DFT results

Compound	Space group	Case	Functional	Remark	Result
Ta$_4$BC	I422, #97	-	DFT (PBEsol)	-	energy of formation -0.37 eV per atom
h-boron nitride	P6$_3$/mmc, #194	-4.5% equibiaxial strain in (0001), other strain components zero	rev-vdW-DF2	-	mean electron mass 0.54 electron masses
Mn$_5$CdSe$_6$	C2/m, #12	-	MACE-MPA-0 (machine-learned potential)	not the ground state	lowest optical phonon at the zone centre (negative if imaginary) 53.24 cm⁻¹
zirconium monosilicide	Cmmm, #65	initial symmetry Pmm2	MACE-MPA-0 (machine-learned potential)	-	energy relative to the Cmmm structure 0.00 meV/atom
ordered Sc$_{0.5}$Al$_{0.5}$N	C2/m, #12	(010) biaxial strain, ε = +0.8%	DFT (PBE)	-	longest distance from N to its first shell of neighbours 2.300 Å; strain normal to the (010) plane -0.304 %
lutetium tantalate	P2/c, #13	-	DFT (PBE)	doubtful	hole mass (harmonic mean over directions) 2.132 m_e
Ag3Al	Fm-3m	-	SevenNet-l3i5 (machine-learned potential)	-	volume 17.3 Å³ per atom
CdZnS2	P3m1	+3% biaxial strain in the (0001) plane, other dimensions held	DFT (PBEsol)	-	hole mass (harmonic mean over directions) 0.365 m_e; energy relative to the unstrained cell 16.44 meV/atom; mean in-plane stress, positive in tension 3.983 GPa
indium monoselenide	-	2D form, +0.75% in-plane biaxial strain	DFT-LDA	-	hole mass (harmonic mean over directions) 3.141 m_e
ordered Hf$_{0.25}$Zr$_{0.75}$Se$_2$	P$\bar{3}$m1, #164	(0001) biaxial strain, ε = +1.5%	DFT-LDA	-	volume 24.0 Å³ per atom
MgY	Pm$\bar{3}$m, #221	lattice fixed to that of YZn	DFT (PBE)	-	bulk modulus 74 GPa
Ba2TaTiO6	P4/mmm	-	MACE-MPA-0 (machine-learned potential)	-	volume 13.8 Å³ per atom
NbTaO$_5$	C2/m, #12	ordering with C2/m symmetry, 100% of pairs unlike	DFT (PBE)	-	energy of formation -2.71 eV per atom
AlWZrC	P3m1, #156	ordering with P3m1 symmetry, 33% of pairs unlike	r2SCAN meta-GGA	-	energy of formation -0.42 eV per atom
Fe7Co	Im-3m	-	DFT (PBE)	-	volume 11.5 Å³ per atom
Hf$_2$CN	R$\bar{3}$m, #166	(11$\bar{2}$0) biaxial strain, ε = +2%	DFT-LDA	-	density of states within about 0.2 eV of the Fermi level 0.240 states/eV per atom; mean Fermi velocity 8.585 10⁵ m/s
Zn$_3$V	Pm$\bar{3}$m, #221	(001) biaxial strain, ε = -1.5%	SevenNet-0 (machine-learned potential)	-	lowest optical phonon at the zone centre (negative if imaginary) 139.1 cm⁻¹
PbCdSSe	R3m, #160	-	DFT-LDA	without LO-TO splitting	top optical phonon 262 cm⁻¹
InGaN2	P3m1	-1.5% biaxial strain in the (0001) plane	r2SCAN meta-GGA	-	energy relative to the unstrained cell 6.126 meV/atom; mean in-plane stress, positive in tension -4.920 GPa
ZrMoSe3Te	P3m1	-	DFT-LDA	-	density of states within about 0.2 eV of the Fermi level 0.415 states/eV per atom
ordered InSe$_{0.5}$S$_{0.5}$	R3m, #160	(0001) biaxial strain, ε = +1.5%	PET-OMAD-S+D3(BJ) (machine-learned potential)	-	volume 26.4 Å³ per atom
VZr$_3$N	Cmcm, #63	-	DFT (PBEsol)	doubtful: it includes the strain energy of another functional's geometry	energy of formation -0.70 eV per atom
Ta$_2$ScYO$_8$	P2, #3	(010) biaxial strain, ε = -0.75%	DFT (PBEsol)	-	volume 12.0 Å³ per atom
lithium orthogermanate	Cmcm, #63	-	r2SCAN+D3(BJ)	-	mean electron mass 0.57 electron masses
SnVSe$_4$	P$\bar{3}$m1, #164	+2.25% equibiaxial strain in (0001), other strain components zero	DFT-LDA	-	density of states within about 0.2 eV of the Fermi level 0.562 states/eV per atom; spin polarisation near the Fermi level 74.52 %; largest spin moment on one atom 1.480 μB
B32 GaLi	-	-	DFT (PBEsol)	-	lowest optical phonon at the zone centre (negative if imaginary) 173.5 cm⁻¹
Hg7ZnSe3Te5	R3m	+0.75% biaxial strain in the (0001) plane	PET-OMAD-S (machine-learned potential)	-	volume 31.9 Å³ per atom
ordered Zr$_{0.25}$Ti$_{0.75}$Si	Pm, #6	shear strain of +3.6% between the [100] and [010] directions	DFT (PBE)	-	mean distance to the nearest neighbour 2.494 Å; shortest distance from Zr to its first shell of neighbours 2.639 Å; longest distance from Zr to its first shell of neighbours 2.874 Å
SrAgVF6	P-31c	-	PBE+U	-	energy of formation -3.12 eV per atom
ordered Hg$_{0.5}$Zn$_{0.5}$S	P6$_3$mc, #186	pressure: 1.5 GPa	r2SCAN meta-GGA	-	hole mass (harmonic mean over directions) 0.295 m_e
Sn$_2$CaMg$_2$S$_5$	I4/mmm, #139	-	vdW-DF-cx	-	volume 21.9 Å³ per atom
gallium tantalate	I4$_1$/amd, #141	-	r2SCAN meta-GGA	-	lowest optical phonon at the zone centre (negative if imaginary) 117.9 cm⁻¹